As on Ga's site near the interface of HfO2 on GaAs(110), 7.1 Å into the GaAs from interface 2, the lower (110) face of GaAs against HfO2, at a site bonded to 4 As
functional: HSE06
remark: one site in one model; this method missed its lab check
isotropic As-75 hyperfine coupling of the atom with the most spin (charge state +1): 251.9 MHz

CuAu-I ordered InGaAs2 [P-4m2], Si on Ga's site next to Zn on Ga's site, In and Ga in alternate (001) planes (the real alloy is mostly random), charge 0, atom: Zn with 4 As at 2.46 to 2.53 Å, part of the defect
functional: PBEsol ΔSCF on r2SCAN geometries
remark: such values missed their lab check, which had only other elements; one k-point can split like atoms by about 0.3 eV
core-level Zn 2p binding-energy shift (relative to Zn on Ga's site at charge -1): 0.26 eV

O vacancy with added F near the Al2O3/GaN(0001) interface, a-Al2O3/GaN(0001) Ga-face, interface 1, 1.1 Å into the a-Al2O3
functional: HSE06
remark: one site in one model; includes a wider rearrangement of the stack; not checked against measurements
binding energy (positive if bound) relative to a free F atom (charge +1 before and after): 6.39 eV
binding energy (positive if bound) relative to a free F atom (Fermi level at the CBM of GaN): 5.54 eV

reaction WOF4* + Si* → WOF3* + SiF* on Si-terminated tetragonal WSi2(112) precovered with 12.9 O per nm², supercell area of 1.24 nm²
functional: harmonic transition-state theory on rev-vdW-DF2
remark: this method missed its lab check on clean surfaces' barriers; the surface itself rearranges; it may split as it lands; the layer rearranges into a higher form than its reference, and a lower one may exist; the barrier may be too high, as the path starts above the reactants' lowest state; may include a further rebuilding of the surface
log10 of the forward rate constant in s⁻¹ (200 °C, per site at unit coverages): -15.4
log10 of the forward rate constant in s⁻¹ (300 °C, per site at unit coverages): -10.4
log10 of the forward rate constant in s⁻¹ (400 °C, per site at unit coverages): -7.0

orthorhombic GeAsSe [No. 52], selenium-site boron
functional: DD-RSH-CAM
remark: a charge may not be stable
transition level above valence band (+1/0): 1.25 eV
transition level below conduction band (+1/0): 1.22 eV

4H-carborundum [No. 186], complex formed by silicon-site boron and a carbon-on-silicon antisite, 4H polytype, charge 0, C1 symmetry, local vibrational mode: the highest of 5 found about its light atoms, mostly of atoms other than the defect's C and B, in a phonon gap
functional: PBEsol at r2SCAN's lattice
remark: its lab check passed, but had no case like this; further local modes may be missing
harmonic wavenumber: 718 cm-1

sulfur-doped AlAs (F-43m) with a dopant concentration of 6.8×10²⁰ atoms/cm³ (3.12% of the arsenic replaced), periodically repeated neutral dopants, lattice constants fixed at the undoped r2SCAN values, no SOC
functional: HSE06 on r2SCAN geometries
remark: this method missed its lab check
Fermi level above the valence band edge: 2.412 eV
optical effective mass of the electrons: 0.399 m_e
unscreened plasma energy: 1.54 eV

amorphous indium zinc oxide with an atomic In:Zn ratio of 2:1, Zn atom (bonded to 4 O; to 5 O without the defect; 2.46 Å from the defect) at an O vacancy holding two H (charge 0; as two H on metals; the missing O was bonded to 3 In and 1 Zn; nearest metals In at 2.0 Å, In at 2.1 Å, In at 2.4 Å, Zn at 2.7 Å and In at 3.3 Å)
functional: r2SCAN
remark: not checked against measurements; a learned potential made the glass; with the core hole its sign may differ
initial-state Zn 1s binding-energy shift (relative to its element's mean in the defect-free film): -0.14 eV
initial-state Zn 1s binding-energy shift (relative to the same atom without the defect): 0.12 eV